Simulation summary

formula, case, method, remark, result
Hf solute at the Σ9(221)[11̄0] STGB in bcc Mo, "most compressed Mo substitutional site, solute coverage 1/0.89 nm⁻²", r2SCAN meta-GGA, this method missed its lab check, E_seg vs. substitutional solute in bulk Mo (E_seg < 0: segregation favored) 0.91 eV
CO on Al/Co-terminated CoAl(110) at a CO precoverage of 6.6 per nm², slab cell with a surface area of 0.91 nm², RPBE//rev-vdW-DF2, the same calculation in rev-vdW-DF2 missed its lab check on clean surfaces, "E_ads (negative if bound) -1.08 eV; E_ads − E_ads(clean surface), positive if weaker 0.82 eV"
"initially bare rutile SnO2(110), after replacing 3.1 O per nm² by S", "reaction O(surface) + H2S(g) → S(surface) + H2O(g), 1.29 nm² slab cell", RPA@PBEsol//r²SCAN+rVV10, not checked against measurements; sensitive to the slab's thickness, "avg. reaction energy, zero to current coverage -0.52 eV"
CH₂ on the Si-terminated IrSi(011) surface (axes b < a < c) with a precoverage of 7.6 Si per nm², slab cell with a surface area of 1.57 nm², r²SCAN+rVV10//rev-vdW-DF2, the same calculation in rev-vdW-DF2 missed its lab check on clean surfaces, "energy of formation from CH₄(g) and H₂(g) -0.31 eV; E_ads − E_ads(clean surface), positive if weaker -0.91 eV"